First-principles data

When P incorporated on the C sublattice in YRu2Zn2C (P4/mmm, tetragonal) (substituted fraction x = 1/4) is calculated with GGA-PBEsol, the density of electronic states g(E) within roughly 0.4 eV on either side of the Fermi level is 0.400 states/eV per atom.

We ran HSE06 hybrid DFT on Sc4IrCo2 (R-3m, rhombohedral) and found that its density of electronic states g(E) within roughly 0.4 eV on either side of the Fermi level is 0.502 states/eV per atom.

When Co2AuSe4 (I41/amd) is calculated with optB88-vdW, the density of electronic states g(E) within roughly 0.4 eV on either side of the Fermi level is 0.450 states/eV per atom.

When W2MoVSe8 (Pmm2, orthorhombic) is calculated with HSE06 hybrid DFT, the density of electronic states g(E) within roughly 0.4 eV on either side of the Fermi level is 0.242 states/eV per atom.

When Ag substituting for Rh in RhPdZnAl (P4mm) (1 in 8) is calculated with r2SCAN+SOC (remark: doubtful: it relaxed to a cell whose proportions differ from the given one's by over 8%), the density of electronic states g(E) within roughly 0.4 eV on either side of the Fermi level is 0.298 states/eV per atom.

We ran OFR2 on Nb incorporated on the Ta sublattice in L10 TaIr (12.5% Nb doping) and found that its density of electronic states g(E) within roughly 0.4 eV on either side of the Fermi level is 0.650 states/eV per atom.

We ran GGA-PBEsol on Pd2Co2Ni2Si3 (Amm2, orthorhombic) and found that its density of electronic states g(E) within roughly 0.4 eV on either side of the Fermi level is 0.770 states/eV per atom.

When a neutral Zr-on-Al antisite defect (site 2 of 3) in Zr2NiAl8 (P4/mmm, tetragonal) (44-atom simulation cell) is calculated with r2SCAN meta-GGA, the density of electronic states g(E) within roughly 0.4 eV on either side of the Fermi level is 0.350 states/eV per atom.

When a neutral Zr-on-Mg antisite defect in Mg3Hf3Zr (P6_3/m, hexagonal) (28-atom simulation cell) is calculated with GGA-PBEsol, the density of electronic states g(E) within roughly 0.4 eV on either side of the Fermi level is 0.867 states/eV per atom.

We ran r2SCAN meta-GGA on Bi incorporated on the Ti sublattice in Ti6N2O (P-31m, trigonal) (5.56% Bi doping) and found that its density of electronic states g(E) within roughly 0.4 eV on either side of the Fermi level is 0.550 states/eV per atom.

We ran r2SCAN+SOC on TaWN2 (Pc, monoclinic) and found that its density of electronic states g(E) within roughly 0.4 eV on either side of the Fermi level is 0.347 states/eV per atom and its ΔH_mix relative to WN (I41md) and TaN (I41md) is -6.211 meV atom⁻¹.

When Sc2CrMnCSi2 (Cm, monoclinic) is calculated with GGA-PBEsol, the density of electronic states g(E) within roughly 0.4 eV on either side of the Fermi level is 0.610 states/eV per atom, the degree of spin polarisation around EF is 2.84 % and the largest local magnetic moment (spin contribution) is 0.432 μB.